Calculated properties

atomic I adsorbed on Mo/N-terminated β-Mo2N(001) / detailed balance with unit sticking on r²SCAN+rVV10//rev-vdW-DF2 (remark: the same calculation in rev-vdW-DF2 missed its lab check on binding energies) / log10(k$_{des}$/s⁻¹) at 200 °C -28.0 / log10(k$_{des}$/s⁻¹) at 300 °C -20.7 / log10(k$_{des}$/s⁻¹) at 400 °C -15.5
In-Zn-O in the amorphous phase (In:Zn at. ratio 1:2), In atom (neighbours O at 2.10, 2.17, 2.21, 2.23, 2.28 and 2.31 Å; H at 2.30 Å; nearest metal Zn at 3.03 Å; 2.3 Å from the defect) at interstitial H (charge 0; as H on metal; nearest metals Zn at 1.7 Å, Zn at 1.8 Å, In at 2.3 Å, In at 2.7 Å and Zn at 3.5 Å) / r2SCAN (remark: a learned potential made the glass; this method's Ga and In couplings were 30 to 70% too small in two measured radicals; the isotropic part lacks core polarization; this form is never the stable one in HSE06) / isotropic hyperfine parameter a for In-115 -85.0 MHz / ¹¹⁵In hyperfine interaction along the principal axis of weakest coupling -80.0 MHz / ¹¹⁵In hyperfine coupling tensor principal component (intermediate in magnitude) -86.0 MHz / ¹¹⁵In hyperfine coupling tensor principal component (largest in magnitude) -88.0 MHz
Li and Nb co-doped wurtzite GaN (4.17% and 4.17% of cation sites, respectively), σ = 0, single SQS configuration, Ga$_{44}$Li$_{2}$Nb$_{2}$N$_{48}$ / PBEsol (remark: not checked against measurements) / unit-cell parameter a 3.198 Å / unit-cell edge c 5.188 Å
orthorhombic Rh$_{2}$Si (space group Pnma) / LAK (remark: not checked against measurements) / total Fermi surface area, summed over both spins 21.5 Å⁻² / Fermi velocity averaged over the Fermi surface 2.84 ×10⁵ m/s / N(E$_{F}$) 0.758 states/(eV atom)
aqueous-phase Si–O bond scission in the SiO$_{2}$ model cluster Si(OH)$_{3}$-OSiH$_{3}$ by H2O with the assistance of F⁻, 3 additional explicit water molecules, 1 M etchant, associative mechanism / LC-ωPBE-D3(BJ)/SMD//B3LYP-D4 (remark: this method missed its lab check) / largest free energy barrier at 25 °C measured from the reactants or any preceding minimum 73.7 kJ/mol / log10 of the reaction rate per bond in 1/s from the Eyring equation at 25 °C with 1 M etchant -0.1
gas-phase dissociative ionization e⁻ + BH(OtBu) → BH + OtBu⁺ (rearranged) + 2 e⁻ / r²SCAN-D4//ωB97X-D3(BJ) (remark: not checked against measurements) / thermochemical threshold at 0 K 11.41 eV
asymmetric CSL boundary of fcc Rh with an C interstitial, Σ75, 52.2°, (3 -4 0)/(2 -11 10), 141 sites prescreened with a machine-learned potential, this one at rank 2 from the most stable, 0.92 solute atoms per square nanometre / r2SCAN (remark: not checked against measurements) / E$_{seg}$ relative to the most stable site in bulk Rh (negative if bound) -0.73 eV
CH$_{4}$ on bare, buckled-dimer Si$_{0.5}$Ge$_{0.5}$(100) with p(2×2) periodicity, molecular adsorbate, areal density 0.82 nm⁻² / r²SCAN+rVV10 (remark: this method missed its lab check; one random arrangement of the alloy) / energy of adsorption, negative when adsorption is favorable -0.19 eV